YbPO4 in I4_1/amd was studied in DFT-PBEsol, where its ΔE(f → empty bands) in the Hubbard-I limit equals 8.7 eV. Within DFT-r2SCAN, Gd2PdN2 in I4/mmm is found to have a ΔE for Gd(s) release of 3.63 eV atom⁻¹. Within DFT-PBE, FeNiSi2 in R3 is found to have a crystal density of 6.36 g/cm^3, an energy above the convex hull of competing phases of 2 meV/atom, a crystal binding energy relative to isolated atoms of 5.23 eV atom⁻¹ and a D(EF) of 0.22 per eV per atom. Within DFT-r2SCAN, Cu2Al3 in P-3m1 is found to have an enthalpy of formation of -0.19 eV atom⁻¹. FeCl3 in P-62c was studied in r2SCAN+rVV10, where its crystal density equals 3.08 g/cm^3 and its crystal binding energy relative to isolated atoms equals 3.33 eV atom⁻¹. Experimentally, FeCl3 (R-3) has a cohesive energy of 1180.8 kJ/mol (298.15 K, atomisation enthalpy at 298 K). Experimentally, FeCl3 (molysite, R-3) has a density of 2.9 g/cm³ (measured specific gravity). Within DFT-r2SCAN, Mg3Sc2Si3O12 in Ia-3d is found to have a crystal density of 3.51 g/cm^3, an energy above the convex hull of competing phases of 90 meV/atom and a crystal binding energy relative to isolated atoms of 6.25 eV atom⁻¹. Within DFT-r2SCAN, EuPdGaSn in Cmc2_1 is found to have a bulk modulus K of 56 GPa. ZrTcS2Br2 in Imm2 was studied in DFT-r2SCAN, where its magnetic moment per atom equals 0.00 μB/atom. Ga2SnTeSe2 in P3m1 was studied in r2SCAN+rVV10, where its crystal density equals 5.22 g/cm^3, its energy above the convex hull of competing phases equals 85 meV/atom and its crystal binding energy relative to isolated atoms equals 3.37 eV atom⁻¹. ZnTa2N3 in Cm was studied in DFT-r2SCAN, where its enthalpy of formation equals -0.93 eV atom⁻¹. Within DFT-r2SCAN, Rb3Zn2F7 in R3m is found to have a calculated minimum direct band gap of 4.82 eV. Within DFT-HSE06, NaLiB2O3F2 in R32 is found to have a calculated E_gap of 8.24 eV.